crystal; space group; system; functional; conduction-band effective mass [m₀]
sinoite (Si2N2O); -; ε_biax = +2% in the (100) plane; PBE+D3; 0.45
ordered GaTe0.5Se0.5; P-6m2, #187; -; r2SCAN+D3(BJ); 0.13